Computed values

the reaction Rh(acac)(cod)* → Rh(cyclo[CH2CH2CHCHCH2CHCHCH])(acac)* + H* on Rh(211) precovered with 7.9 O per nm², 1.78 nm² cell, acac: acetylacetonate, cod: 1,5-cyclooctadiene by r2SCAN+rVV10//rev-vdW-DF2 (remark: the same calculation in rev-vdW-DF2 missed its lab check on clean surfaces' barriers; the barrier may be too high, as the path starts above the reactants' lowest state; the surface itself rearranges; the clean surface was searched harder than the layer; the slab's lower magnetic state isn't used; it binds differently on the clean surface) -> transition-state destabilization relative to the clean surface, both energies referenced to the gas (positive = less stable) 2.97 eV
the reaction (CH3)3CNH2* → CH3C(CH2)(CH3)NH2* + H* on Ru(0001) precovered with 1.3 dmbd per nm², 1.59 nm² cell, dmbd: 2,3-dimethylbutadiene by r2SCAN+rVV10//rev-vdW-DF2 (remark: the same calculation in rev-vdW-DF2 missed its lab check on clean surfaces' barriers; the clean surface's cell may differ in width) -> transition-state destabilization relative to the clean surface, both energies referenced to the gas (positive = less stable) 0.30 eV
(CH3)2NNH2* → N(CH3)2* + NH2* on molybdenum(110) with a preadsorbed acac layer of 2.3 acac per nm², 1.75 nm² cell, acac: acetylacetonate by RPBE//rev-vdW-DF2 (remark: the layer has a lower arrangement that the search missed; the clean surface's cell may differ in width) -> transition-state destabilization relative to the clean surface, both energies referenced to the gas (positive = less stable) 1.37 eV